Calculations on Fe on the Al site (FeAl) (site 1 of 2) in In₄Al₂P₃As₃ [P3m1, #156] (site fraction 1/8) with HSE06 (remark: doubtful: it includes the strain energy of another functional's geometry) yield a substitutional energy of 1.70 eV. With rVV10, we obtain for Sb on the Te site (SbTe) (site 1 of 2) in Hf₂Se₃Te [P3m1, #156] (site fraction 1/8) a substitutional energy of 1.29 eV. Calculations on Ru substituting for In in chalcopyrite AgInS2 [I-42d] (1 in 8) with mBEEF (remark: doubtful: it includes the strain energy of another functional's geometry) yield a substitutional energy of 2.77 eV. With r²SCAN+D4, we obtain for Cl on the O site (ClO) in BaP₂O₄H₄ [Ccce, #68] (site fraction 1/16) (remark: doubtful: it includes the strain energy of another functional's geometry) a substitutional energy of 3.61 eV. With MS1, we obtain for Cl substituting for O (1-fold site) in SrCaS2O8 [P-3m1] (1 in 24) (remark: doubtful: it includes the strain energy of another functional's geometry) a substitutional energy of 3.16 eV. Calculations on Br on the S site (BrS) (site 2 of 4) in Hf₄S₄SeTe₃ [P3m1, #156] (site fraction 1/12) with r²SCAN+D3(BJ) yield a substitutional energy of 0.44 eV. Calculations on Rh on the Ta site (RhTa) in 2H-TaS₂ [P6₃/mmc, #194] (site fraction 1/8) with optB86b-vdW (remark: doubtful: it includes the strain energy of another functional's geometry) yield a substitutional energy of 1.65 eV. Calculations on Zr on the Ti site (ZrTi) (site 3 of 4) in Ti₅Nb₃CN₇ [Cm, #8] (site fraction 1/10) with r²SCAN yield a substitutional energy of 0.18 eV.